{"compound": "A15 Nb₃Pt", "space_group": "Pm3̄n", "system": "Y atom occupying a Pt lattice site, 1-in-8 replacement", "method": "PET-MAD-S 1.6 (machine-learned potential)", "ΔE_sub [eV]": 3.51}
{"compound": "Pb2HfZrO6", "space_group": "R-3", "method": "r2SCAN meta-GGA", "V/N [A^3/atom]": 14.0}
{"compound": "Ag2Cr2SiS6", "space_group": "C2/m", "system": "(010) surface, 5.1 Å film", "method": "HSE12", "remark": "not the ground state", "computed band gap [eV]": 0.81}
{"compound": "monoclinic Cl₅CoLa₄", "space_group": "C2/m", "system": "(010)-oriented surface, 8.7-Å-thick slab", "method": "DFT-LDA", "remark": "doubtful: it includes the strain energy of another functional's geometry", "surface energy σ [J/m2]": 0.66}
{"compound": "GdCrO3", "space_group": "Pnma", "system": "(001) surface, 10.5 Å film", "method": "HSE06 hybrid DFT", "remark": "not the ground state", "largest atomic spin magnetic moment [Bohr magnetons]": 6.942}
{"compound": "orthorhombic As₃BiPd₄", "space_group": "Imm2", "system": "(010)-oriented surface, 12.0-Å-thick slab", "method": "TM", "remark": "doubtful: it includes the strain energy of another functional's geometry", "surface energy σ [J/m2]": 1.28}
{"compound": "tetragonal Ca₂NPdRh", "space_group": "P4/mmm", "system": "neutral Ca antisite on the Pd site, 40-atom simulation cell, with respect to the elemental phases", "method": "r²SCAN+SOC", "remark": "doubtful: it includes the strain energy of another functional's geometry", "formation energy E_f [eV]": 0.78}
{"compound": "monoclinic ordered CdS₀.₄Se₀.₆", "space_group": "C2", "system": "neutral S antisite on the Se site (site 2 of 2), 40-atom simulation cell, with respect to the elemental phases", "method": "r²SCAN+D3(BJ)-ATM", "formation energy E_f [eV]": -0.20}